Q: What does r²SCAN+rVV10 give for the reaction SiH2(g) + H* → SiH3* (insertion in a surface bond) at a surface Si atom on biaxially strained H-covered Si(001)-(2×1), ε = −1.5% (2.29 nm² cell) (remark: not checked against measurements; a structure isn't fully relaxed)?
A: The reaction energy relative to the separated reactants is -2.98 eV.

Task: estimate the PBEsol (partly with r²SCAN force constants) + T-matrix and Boltzmann transport result for interstitial Fe (Feᵢ) in beta-Si₃N₄ (charge +1, 3 unpaired electrons, no free-carrier scattering, 1e20 defects/cm³, 300 K, relaxation-time approximation) (remark: the same calculation in r2SCAN missed its lab check on dopants that give free carriers; the defect's scattering is probably a little low; leaves out scattering by the defect's spin or reorientation; this method makes the pure crystal's conductivity far too high).
Answer: phonon frequency at 50% thermal conductivity accumulation 5.5 THz and MFP below which phonons contribute 50% of the lattice thermal conductivity 120 nm

Q: What does HSE06 (partly with r²SCAN force constants) + T-matrix and Boltzmann transport give for an Au-for-Si substitution (Au_Si) in 4H-SiC (4H polytype, hexagonal (h) Si site, neutral, 3 unpaired electrons, averaged over directions) (remark: the same calculation in r2SCAN missed its lab check; leaves out scattering by the defect's spin or reorientation; rough, as it's largely extrapolated to long waves; from a small supercell, whose images affect the defect strongly)?
A: The phonon thermal conductivity at room temperature and a defect density of 1 × 10²¹ cm⁻³ is 36.0 W m-1 K-1.

Task: estimate the LAK on r²SCAN geometries result for an In atom (bonded to 6 O at 2.13 to 2.40 Å) in a-InGaZnO₄ (cooling rate 3 K/ps) (defect-free, quenched sample 1) (remark: such values missed their lab check, which had only other elements; a learned potential made the glass).
Answer: ¹¹⁵In quadrupolar coupling constant C_Q 154 MHz

Task: estimate the r2SCAN result for N on O's site next to interstitial H in alpha-Al2O3 [R-3c] (charge 0, C1 symmetry, atom: the defect's H, with 1 N as neighbours).
Answer: on-site force constant along the stiffest axis (all other atoms fixed) 40.0 eV/Å², self-force constant along the middle principal axis with the rest of the lattice frozen 5.64 eV/Å², lowest eigenvalue of the single-atom Hessian (all other atoms frozen) 2.81 eV/Å² and decrease in harmonic zero-point energy on replacing hydrogen with deuterium 95 meV

Q: What does rev-vdW-DF2//r²SCAN+rVV10 give for the reaction [C4H9S]* + RuCp2 → C5H5* + [C4H9S]Ru(C5H5) (RuCp2 = bis(cyclopentadienyl)ruthenium) at a full inhibitor layer of butanethiol (bound by BuSH → C4H9S* + ½ H2; 5.7 per nm²), less one molecule per cell, on bare Ru(0001) (1.57 nm² cell) (remark: not checked against measurements; includes a rearrangement of the surface; the top may be a constrained point on the way into the layer)?
A: The saddle-point energy relative to the isolated reactants is 2.40 eV.

Q: What does ωB97M-V//PBE0-D3(BJ) give for the gas-phase reaction Si(OH)(OtBu)3 + NH3 → Si(NH2)(OH)(OtBu)2 + tBuOH (remark: not checked against measurements; the barrier from the reactants' complex may be much higher)?
A: The Δ‡H (one step, 298 K, from separated reactants) is 129.0 kJ/mol, the activation Gibbs energy ΔG‡ at 298 K and 1 bar for a single step, with separated reactants as the zero of energy is 179 kJ/mol, the activation Gibbs energy ΔG‡ at 500 K and 1 bar for a single step, with separated reactants as the zero of energy is 213 kJ/mol and the activation Gibbs energy ΔG‡ at 700 K and 1 bar for a single step, with separated reactants as the zero of energy is 247 kJ/mol.

Task: estimate the HSE06-D3(BJ)//r²SCAN+rVV10 result for tetrakis(dimethylamido)hafnium adsorbed on a full inhibitor layer of ethanol (bound by EtOH + OH* → C2H5O* + H2O; 5.9 per nm²) on OH-terminated amorphous HfO₂ (6.7 OH nm⁻²) (1.19 nm² cell) (remark: not checked against measurements; one patch of a glass that a learned potential made).
Answer: molecular adsorption energy (negative if bound) -0.92 eV

Task: estimate the r²SCAN ΔSCF on r²SCAN+rVV10 geometries result for an F atom (bonded to Si of the surface; one of 3 alike) of reacted SF6 (split into F3S (on Co) and 3 × F (on Si)) on adsorbate-free (111) surface of CoSi₂ with Si/Co/Si as its top three atomic layers (coverage 0.91 per nm²) (remark: not checked against measurements; other products may be lower).
Answer: F 1s binding energy shift relative to F bonded to S in gas-phase SF₆ (work function of the adsorbate-free surface added) -4.85 eV, F 1s BE shift, initial-state part (adsorbate-free surface WF added, reference: F bonded to S in gas-phase SF₆) -1.61 eV and final-state term of ΔBE(F 1s) vs. F bonded to S in gas-phase SF₆, after adding the work function Φ of the adsorbate-free surface -3.24 eV

Task: estimate the RPBE//rev-vdW-DF2 result for AlBrCl adsorbed on an aluminum-terminated γ-TiAl(110) slab (remark: the same calculation in rev-vdW-DF2 missed its lab check).
Answer: E_form using solid Al and HBr, HCl and H₂ gases as references -3.00 eV

Task: estimate the r²SCAN ΔSCF result for an O atom (neighbours Ga at 1.77 Å (which has 4 O), Ga at 1.94 Å (3 O), Ga at 1.95 Å (6 O); 3.23 Å from the defect) at an O vacancy (charge 0; the missing O was bonded to 3 Ga; nearest metals Ga at 1.7 Å, Ga at 1.9 Å, Ga at 3.1 Å, Ga at 3.2 Å and Ga at 3.7 Å) in a-Ga₂O₃ (remark: not checked against measurements; a learned potential made the glass; includes a lasting rearrangement of the glass).
Answer: ΔE_B(O 1s) with respect to the pristine-film O average -0.86 eV

Q: What does r2SCAN give for one added water molecule (whole or as two hydroxyls) in amorphous In-Ga oxide (In:Ga = 3:1) (charge 0, as two hydroxyls, with O bonded to Ga at 1.95 Å, In at 2.14 Å, In at 2.30 Å, and O bonded to Ga at 1.88 Å, In at 2.24 Å) (remark: a learned potential made the glass)?
A: The largest harmonic vibrational wavenumber with only the defect atoms free to move is 3164 cm-1 and the mean atoms-in-molecules (AIM) charge of that oxygen is -1.31 e.

Task: estimate the PBEsol result for rutile-structured TiO₂ with Ti-site Zr substitution (1 in 8 f.u.) ((101) film clamped to the lattice of SnO2, space group P1, the ideal rutile cell's axes) (remark: not checked against measurements; for one orientation of the dopants; undoped rutile TiO2 comes out much too soft; includes local shifts around the defects).
Answer: mean polar off-centring of titanium along the a axis 0.033 Å, average polar displacement of Ti along b 0.034 Å and c component of the average Ti polar displacement 0.011 Å

Task: estimate the PBEsol result for adsorbed atomic O on the (111) surface of Ni [Fm-3m] (unreconstructed, with the A step (close-packed, with a square microfacet), on the vicinal (557) surface with terraces 12.0 Å wide, one O per 7.3 Å of step, with O at the step, in an hcp hollow, bonded to 2 Ni of the terrace and 1 Ni of the step's foot).
Answer: μ(O) 0.1 Bohr magnetons

Task: estimate the r²SCAN+rVV10 result for the etch step *WF5 + *F → WF6(g) (the W is an adatom, and takes F from the terrace) on F-covered W(110) (8.0 F atoms per nm² on the terrace) (1.13 nm² cell).
Answer: Bader atomic charge of the reacting fluorine atom in the transition-state structure -0.69 e

Task: estimate the ωB97M-V//PBE0-D3(BJ) result for the gas-phase reaction Mg(SH)2 → Mg(SH) + SH (remark: not checked against measurements).
Answer: bond dissociation enthalpy, ΔH_298 353.2 kJ/mol, Δ_rG (298 K, 1 bar) 313 kJ/mol, Δ_rG (500 K, 1 bar) 285 kJ/mol and Δ_rG (700 K, 1 bar) 257 kJ/mol